molybdenum thermal ALD on the Mo(110) surface by alternating MoOCl₄ and CO pulses, doses: 10 Pa for 2 s then 100 Pa for 10 s, with 5 s purges
functional: a mean-field microkinetic model on r²SCAN+rVV10//rev-vdW-DF2 (worse than guessing on published processes)
remark: this model missed its lab check; saturation is unsure, as dense layers rebuild the surface; no growth of Mo, with solid MoO2 favoured; that may be false, as this functional puts deposition too far uphill
net Mo growth per cycle (100 °C): 0.00 atoms/nm²
net Mo growth per cycle (200 °C): 0.00 atoms/nm²
net Mo growth per cycle (300 °C): 0.00 atoms/nm²